DFT results

compound, space group, case, theory, calculated electronic band gap [eV]
FeRhNi₂ intermetallic, I4/mmm, "(100) slab, 8.9 Å slab", DFT-HSE06, 0.00
Li2HOCl, P4mm, -, rVV10, 5.14
HgTeSe2, C2/m, "sheet, 1 layer", HSEsol, 2.23
sodium titanium oxide (Na₂TiO₃), C2/c, "(001) slab, 7.5 Å slab", PBEsol+U, 3.58